| formula | symmetry | case | functional | average DOS within approximately ±0.4 eV of the Fermi level [states/eV per atom] |
|---|---|---|---|---|
| Sc4La2Ge3O2 | I4/mmm | C atom occupying an O lattice site (CO), substituted fraction x = 1/6 | r2SCAN | 0.514 |